{"compound": "β-Si3N4(0001) surface with 6.0 NH2/nm² and 6.0 NH/nm²", "system": "reaction N-GaEt2* + NH3 → N-GaEt(NH2)* + C2H6 (co-reactant's ligand exchange; following N-H* + GaEt3 → N-GaEt2* + C2H6; the grafted Ga is bonded to one N and one NH2 of the surface), 1.50 nm² simulation cell", "method": "transition-state theory on r2SCAN+rVV10", "remark": "this method missed its lab check on barriers", "common logarithm of the rate constant in s⁻¹ for the adsorbed reactant to cross the barrier at 300 °C": 0.7, "common logarithm of the rate constant in s⁻¹ for the adsorbed reactant to cross the barrier at 400 °C": 2.6}
{"compound": "the gas-phase dissociative ionization e⁻ + C2H3Cl → CHClCH⁺ (rearranged) + H + 2 e⁻", "system": "parent molecule: chloroethylene", "method": "PBE0-D3(BJ)//ωB97X-D3(BJ)", "thermodynamic threshold (T = 0 K) [eV]": 12.63}
{"compound": "Si vacancy near the HfO2/Si(001) interface", "system": "3.1 Å into the Si from interface 1, the upper (001) face of Si against HfO2, at a site bonded to 4 Si, Fermi level at the VBM of Si, against Si", "method": "r2SCAN", "remark": "one site in one model; includes a wider rearrangement of the stack; the carrier is trapped on other atoms nearby; not checked against measurements", "E^f (q = +1) [eV]": 2.86}
{"compound": "gaseous FeCl2(CO)3", "system": "name: tricarbonyldichloroiron", "method": "B2GP-PLYP-D3(BJ)//ωB97X-D3(BJ)", "remark": "not checked against measurements; spin-contaminated", "vertical electron detachment energy of the anion [eV]": 3.73}
{"compound": "gaseous Ni(PF3)⁺", "system": "doublet, cation of: (trifluorophosphine)nickel", "method": "ωB97X-D3(BJ)", "Ni partial atomic charge (Hirshfeld) [e]": 0.60, "Hirshfeld charge q(PF₃) [e]": 0.40, "Hirshfeld spin population on the Ni atom": 0.98, "Hirshfeld spin population on the trifluorophosphine ligand": 0.02}
{"compound": "gas-phase dissociation Ru(CO)3(NCMe) → Ru(CO)2(NCMe) + CO", "system": "NCMe: acetonitrile", "method": "r2SCAN-D4//ωB97X-D3(BJ)", "remark": "not checked against measurements", "D_0 [eV]": 1.92}
{"compound": "BeO", "space_group": "P63mc", "system": "IDB* configuration of the (10-10) inversion domain boundary, εzz = −3% (z ∥ plane normal), enthalpy at the corresponding fixed σzz", "method": "r2SCAN", "remark": "not checked against measurements", "fault energy per unit area [mJ/m²]": 242}
{"compound": "gaseous PHF2⁻", "system": "doublet, anion of: difluorophosphine", "method": "ωB97X-D3(BJ)", "remark": "the ion is at best metastable", "P partial atomic charge (Hirshfeld) [e]": -0.17, "H partial atomic charge (Hirshfeld) [e]": -0.07, "Hirshfeld charge on each F atom [e]": -0.38, "Hirshfeld spin population on the P atom": 0.82, "Hirshfeld spin population on the H atom": 0.03, "Hirshfeld Nα − Nβ for each F atom": 0.07}
{"compound": "O dangling bond (backed by one Hf) with added H near the interface of amorphous HfO2 on monolayer WSe2", "system": "1.3 angstroms inside the HfO2 (amorphous) from interface 1", "method": "HSE06+D3(BJ)", "remark": "one site in one model; a lower structure may be missing; not checked against measurements", "passivation reaction energy (negative if exothermic) exchanging atoms with H2 molecules (Fermi level at mid-gap of monolayer WSe2) [eV]": -2.23}
{"compound": "NiCl2(10-14) slab", "system": "reaction Ni* + Cl* + iPrOH(g) → Ni(OiPr)* + HCl(g) at a top Ni atom (originally bonded to 5 Cl), in-plane supercell area: 1.44 nm2", "method": "HSE06-D3(BJ)//r2SCAN+rVV10", "remark": "not checked against measurements", "energy of reaction for ligand uptake [eV]": 0.64}
{"compound": "native cobalt oxide, modelled as wurtzite CoO(0001) with 5.7 bridging OH/nm²", "system": "reaction [C2H3O2]* + HfCl4 → Cl* + [C2H3O2]HfCl3* at a full inhibitor layer of acetic acid (bound by AcOH + OH* → C2H3O2* + H2O; 5.7 per nm²), 1.40 nm² periodic slab model", "method": "r2SCAN+rVV10", "remark": "an unconfirmed saddle", "length of the reacting Hf–O bond in the transition-state structure [Å]": 3.05, "length of the reacting Cl–Co bond in the transition-state structure [Å]": 3.52, "length of the reacting Hf–Cl bond in the transition-state structure [Å]": 2.37, "length of the reacting O–Co bond in the transition-state structure [Å]": 2.08}
{"compound": "polar orthorhombic (Pca21) ZrO2 with Ga on 3.12% of the cation sites and F on 1.56% of the anion sites", "system": "stress-free, one quasi-random Zr31GaO63F cell, uniform polarization reversal with oxygen crossing the cation planes, through Pbcm", "method": "HSE06 on r2SCAN+rVV10 geometries", "calculated bandgap (at the transition state) [eV]": 5.5}
{"compound": "isolated neutral Ge–In diatomic system", "system": "lowest-energy state found, with respect to the isolated atoms", "method": "scalar-relativistic MP2", "remark": "not checked against measurements", "interaction potential at an internuclear distance of 2.4 Å [eV]": -2.009}
{"compound": "gas-phase reaction CuCp(N2) → CuCp + N2", "method": "a collision-limit estimate on CCSD(T)//PBE0-D3(BJ)", "remark": "not checked against measurements", "maximum possible log10 k∞ at 200 °C, k∞ in s⁻¹": 4.2, "maximum possible log10 k∞ at 300 °C, k∞ in s⁻¹": 6.5, "maximum possible log10 k∞ at 400 °C, k∞ in s⁻¹": 8.1}
{"compound": "H at the Σ = 9 (221)[1-10] symmetric tilt grain boundary in fcc Rh", "system": "solute coverage 1.15 atoms/nm²", "method": "PBEsol", "remark": "the same calculation in r2SCAN missed its lab check", "min. E_seg, E(most stable segregation site) − E(most stable site in bulk Rh) [eV]": -0.34}
{"compound": "B-substituted wurtzite Al0.67Sc0.33N (16.7% cation-site substitution)", "system": "(0001) epitaxial film, biaxial strain of +1%, alloy modelled by one Al24Sc16B8N48 SQS, spatially uniform P reversal passing through hexagonal BN-like layers", "method": "r2SCAN+rVV10", "remark": "this method missed its lab check; real films switch at far lower fields", "forward-switching intrinsic Ec, from the steepest gradient of the energy–polarization path [MV/cm]": 33.5, "Ec,int from the path's maximum slope, backward direction [MV/cm]": 22.9}
{"compound": "a-GaZnO (Ga:Zn = 1:1)", "system": "O atom (bonded to 1 Ga and 2 Zn; 3.45 Å from the defect) at an O vacancy holding one H (charge +1; as H on metal; the missing O was bonded to 2 Ga and 2 Zn; nearest metals Ga at 1.8 Å, Zn at 2.0 Å, Ga at 2.5 Å, Zn at 2.7 Å and Zn at 2.9 Å)", "method": "r2SCAN", "remark": "such values missed their lab check; a learned potential made the glass", "¹⁷O C_Q [MHz]": 4.78, "asymmetry parameter η of the electric field gradient tensor": 0.27}
{"compound": "halite-type GaN with erbium replacing 50% of the host cations", "system": "fully relaxed, single Ga24Er24N48 SQS", "method": "r2SCAN+rVV10", "Bader charge of Ga (average) [e]": 1.58, "Bader charge of Er (average) [e]": 1.95, "Bader charge of N (average) [e]": -1.76}
{"compound": "layered hexagonal (held flat) GaN with Sc on 12.5% of the cation sites", "system": "stress-free, one quasi-random Ga42Sc6N48 cell", "method": "PBEsol", "a-axis lattice constant [Å]": 3.363, "unit-cell edge c [Å]": 4.637}
{"compound": "monoclinic ZrO2", "space_group": "P21/c", "system": "Ir on Zr's site", "method": "DD-RSH-CAM", "zero-phonon line for electron capture in charge state 0 [eV]": 3.17, "relaxation energy for electron capture in charge state 0 [eV]": 0.89, "mean phonon energy ħω for electron capture at q = 0 [meV]": 77, "lower limit on the Huang–Rhys factor for electron capture by a center of charge 0": 11.5, "classical energy barrier to non-radiative electron capture by the defect in charge state 0 [eV]": 1.47, "luminescence band maximum for radiative capture of an electron by the defect with charge 0 [eV]": 2.28}
{"compound": "Al(CH3)F2 adspecies on the Al termination of RuAl(100)", "method": "detailed balance with unit sticking on rev-vdW-DF2", "remark": "this method missed its lab check on binding energies", "log10(k_des/s⁻¹) at 200 °C": -7.1, "log10(k_des/s⁻¹) at 300 °C": -2.8, "log10(k_des/s⁻¹) at 400 °C": 0.3}
{"compound": "Ga2O3 in the amorphous state", "system": "H atom (neighbours Ga at 1.71 Å (which has 4 O), Ga at 1.82 Å (4 O); nearest O at 2.64 and 2.65 Å) at an O vacancy holding two H (charge +2; as one H on metal and a hydroxyl; the missing O was bonded to 3 Ga; nearest metals Ga at 1.8 Å, Ga at 1.9 Å, Ga at 2.4 Å, Ga at 3.1 Å and Ga at 3.5 Å)", "method": "r2SCAN", "remark": "such values missed their lab check, which had only other elements; a learned potential made the glass", "quadrupolar coupling C_Q(²H) [MHz]": 0.060, "asymmetry parameter η of the electric field gradient tensor": 0.38}
{"compound": "Sr-doped polar orthorhombic ZrO2 (Pca2₁) with Sr on 3.12% of cation sites and charge-compensating vacancies on 1.56% of O sites", "system": "(001)-oriented film at -2% epitaxial strain, biaxial, one Zr31SrO63 special quasirandom structure, uniform switching through the Pbcm phase, oxygen ions passing through the cation planes", "method": "PBEsol", "remark": "the same calculation in r2SCAN+rVV10 missed its lab check; real films switch at far lower fields", "forward-switching intrinsic Ec, from the steepest gradient of the energy–polarization path [MV/cm]": 16.2, "Ec,int from the path's maximum slope, backward direction [MV/cm]": 17.7}
{"compound": "Be-doped InAs (F-43m, 5.6×10²⁰ cm⁻³, 3.12% of In sites substituted)", "system": "neutral dopants in a periodic supercell, lattice constants fixed at the undoped r2SCAN+rVV10 values, without SOC", "method": "HSE06 on r2SCAN geometries", "remark": "not checked against measurements", "Fermi energy below the valence band edge for jellium doping of the pure host to the same hole density [eV]": 0.193}